First-principles data

Q: What does the study of adsorption in the RPA (on RPBE's orbitals and structures) give for HfTi2Ir5(111) in Amm2 (sites: 2)?
A: The RPA energy of atop CO relative to its most stable non-atop site is 0.74 eV.

Q: What does a fit to the RPA's screening (on r2SCAN's bands) give for AsS7 in P1?
A: The range-separation parameter is 1.20 Å⁻¹.

Task: estimate the DFT-r2SCAN result for GeTa2V7S18 in P-3m1.
Answer: density 3.94 g/cm^3, energy relative to the most stable decomposition products 61 meV/atom, energy of cohesion 4.81 eV per atom and DOS at the Fermi level 0.35 per eV per atom

Q: What does DFT-r2SCAN give for the neutral point defect V(N) in Zn6Sc5N9 in R-3m (N-rich)?
A: The defect formation energy is 0.42 eV.

Task: estimate the r2SCAN+rVV10 result for Cs2TeSe3 in P-3.
Answer: formation enthalpy -0.82 eV per atom

Task: estimate the DFT-r2SCAN result for the (0001) surface of Ti11Ta9Ge6C16As2 in R-3m (slab: large).
Answer: fluorine adsorption energy calculated with the r²SCAN functional -0.56 eV

Task: estimate the DFT-r2SCAN result for Mg7Pt23Au4 in Cmmm.
Answer: density 17.20 g/cm^3, energy relative to the most stable decomposition products 9 meV/atom, energy of cohesion 5.11 eV per atom and DOS at the Fermi level 0.69 per eV per atom

Q: What does r2SCAN+rVV10 give for K3Al2H6F3 in P6_3/m?
A: The total magnetic moment per atom is 0.00 Bohr magnetons per atom.